Formula & Symmetry & Case & Functional & Surface energy [J/m²] \\
\hline
NiRh2InB & P4/mmm & (101) surface, no spin & r2SCAN meta-GGA & 1.97 \\
Au₅Mn₂Pd₅ & C2/m & (001) surface plane & r²SCAN+rVV10 & 1.73 \\
CaS₃₂Y₁₆Zn₇ & P4̄3m & (100) surface plane & r2SCAN meta-GGA & 0.56 \\
Rh₂Th₅ & C2/c & (100) surface plane & r2SCAN meta-GGA & 1.27 \\